Computed values

Hf5Ta3V4 in I4mm, no. 107 / HSE / ΔH_f 0.13 eV/atom
TiOsTe in F-43m, no. 216 / r²SCAN / VRH Poisson's ratio 0.327 / isotropic aggregate V_P 5.024 km s⁻¹ / v_t (polycrystal) 2.550 km s⁻¹ / θ_D^el 317.4 K
ordered Cs0.2K0.8H in C2/m, no. 12 / r²SCAN / cell parameter a 13.63 Å / b lattice parameter 4.090 Å / c lattice constant 10.13 Å / mass per unit volume 1.987 g/cc / avg. NN distance r_NN 2.797 Å / cell angle beta (conventional cell) 119.4 degrees
BaRh2As in R-3m, no. 166 / GGA-PBEsol / K_0 77 GPa
GdSbO4 in P2/c, no. 13 / r²SCAN / K_0 132 GPa
MgCaZn3O5 in Imm2, no. 44 / SevenNet-l3i5 (machine-learned potential) / K_0 111 GPa
NiCuIn4 in P4/mmm, no. 123 / SevenNet-0 (machine-learned potential) (remark: without LO-TO splitting) / highest Γ-point phonon frequency 172 cm-1
ZnMoPt6 in P4/mmm, no. 123, cell parameters taken from MgMoPt6 / TPSS / electronic density of states near the Fermi level (within about 0.2 eV) 0.688 states/eV per atom
GeSiC in P3m1, at 1.5 GPa / r²SCAN / volumetric change -1.164 %
Sn2Pt2S6TeSe in Cm / rVV10 (remark: without LO-TO splitting) / highest Γ-point phonon frequency 306 cm-1
ScZr4Mg in Cmmm / PET-MAD-S 1.6 (machine-learned potential) (remark: doubtful: the cell is unstable against strain in DFT) / shear modulus (VRH average) 21.86 GPa / aggregate Young's modulus Y (VRH) 58.39 GPa / VRH Poisson's ratio 0.336 / isotropic aggregate V_P 4.161 km s⁻¹ / v_t (polycrystal) 2.069 km s⁻¹ / θ_D^el 241.2 K
BaMgAg2V2O8 in P-3, no. 147 / GGA-PBEsol / ΔH_f -2.17 eV/atom